DFT (PBEsol) gives ZrCoNiSi2 (space group I-4m2) (-2% uniaxial strain along [001]) (remark: without LO-TO splitting) a highest optical phonon frequency at Γ of 517 cm^-1.

rVV10 gives Hf2TaSe4Te2 (space group C2/m) (remark: without LO-TO splitting) a highest optical phonon frequency at Γ of 210 cm^-1.

DFT (PBEsol) gives ordered Cd0.4Zn0.6S0.4Se0.6 (space group R3m) (+2% biaxial strain in the (11-20) plane) (remark: without LO-TO splitting) a highest optical phonon frequency at Γ of 310 cm^-1.

HSE06 hybrid DFT gives Ta3W2V (space group P4/mmm) (remark: without LO-TO splitting) a highest optical phonon frequency at Γ of 229 cm^-1.